Calculated properties

CoNi₄Si₁₀ (space group R3̄m, no. 166), biaxial ε_∥ = +2.4%, (0001) plane by PET-OMat-S (machine-learned potential) -> energy relative to the unstrained cell 10.49 meV/atom, mean in-plane stress, positive in tension 5.391 GPa